BaZnSb2 [P4/nmm], ε_biax = +0.8% in the (001) plane by MS-B86bl => electronic density of states near the Fermi level (within about 0.2 eV) 0.163 states/eV per atom